| crystal | case | theory | result |
|---|---|---|---|
| alpha-alumina | Fe interstitial, charge +3, spin 1/2, about Ci symmetry, nucleus: Al with 6 O at 1.80 to 1.97 Å and 1 Fe at 2.27 Å, 2.27 Å from the atom with the most spin, mean of 2 alike | r2SCAN on HSE06 geometries | aluminum-27 nuclear quadrupole coupling eQV_zz/h -1.74 MHz; Voronoi spin population of the atom -0.002 electrons |
| aluminum nitride | Ge atom occupying a N lattice site, charge 0, spin 1/2, about C1 symmetry, nucleus: Al with 3 N at 1.87 to 1.89 Å and 1 Ge at 2.24 Å, 2.24 Å from the atom with the most spin | HSE06 | aluminum-27 nuclear quadrupole coupling eQV_zz/h 1.76 MHz; quadrupole asymmetry parameter 0.34; Voronoi spin population of the atom 0.018 electrons; spin-up minus spin-down s occupation in the atom's PAW sphere -0.001 electrons; local p-channel spin population (PAW-sphere projection) 0.001 electrons; d-projected spin magnetization within the atom's PAW sphere 0.004 electrons |